DFT results

crystal	symmetry	method	remark	formation enthalpy [eV/atom]
Hg2CdTe3	Imm2	LDA	doubtful: it includes the strain energy of another functional's geometry	-0.17
trigonal BaGeCO	P3m1	r2SCAN+rVV10	-	0.19